First-principles data

According to HSE06, Si on Zr's site next to Si on Zr's site in monoclinic ZrO2 (P21/c) (charge -1, spin 1/2, about C1 symmetry, nucleus: Zr with 7 O at 2.03 to 2.31 Å, 5.79 Å from the atom with the most spin) (remark: hardly checked against measurements for such a metal; this charge is never the stable one; much of the isotropic part may be the PAW potential's error; the isotropic part is numerically unsure by about 3 MHz; the orbital term is left out, and may be large; the isotropic part lacks core polarization) has a ⁹¹Zr Fermi contact term A_iso of -9.00 MHz.
According to DD-PBE0 on HSE06 geometries, a fluorine dopant on an oxygen site adjacent to an aluminum dopant on a zirconium site in HfZrO4 (Pc) (polar orthorhombic phase, Hf and Zr in alternate (001) planes, charge -1, spin 1/2, on the O site with 1 Hf and 2 Zr at a mean 2.11 Å, about C1 symmetry, nucleus: Zr with 6 O at 2.08 to 2.44 Å and 1 F at 2.47 Å, with the most spin) (remark: hardly checked against measurements for such a metal; much of the isotropic part may be the PAW potential's error; the isotropic part is numerically unsure by about 3 MHz; the orbital term is left out, and may be large; the isotropic part lacks core polarization) has a ⁹¹Zr Fermi contact term A_iso of 63.9 MHz.